Crystal	Symmetry	Case	Functional	Result
K2TeOF4	Cmcm	at 1.5 GPa	r²SCAN	distance from tellurium to the furthest atom in its first coordination sphere 1.792 angstrom; volume change -5.220 %
ordered InTe0.5S0.5	#69	-0.8% biaxial strain parallel to (001)	r²SCAN	distance from tellurium to the furthest atom in its first coordination sphere 2.808 angstrom; strain perpendicular to the (001) plane 0.546 %
Sn4S2SeTe	C2/m	-0.5% biaxial strain in the (100) plane	r²SCAN	distance from tellurium to the furthest atom in its first coordination sphere 3.131 angstrom; strain perpendicular to the (100) plane 0.570 %
ordered W0.25Mo0.75Te2	#44	-1% biaxial strain parallel to (010)	rev-vdW-DF2	distance from tellurium to the furthest atom in its first coordination sphere 2.731 angstrom; strain perpendicular to the (010) plane 0.500 %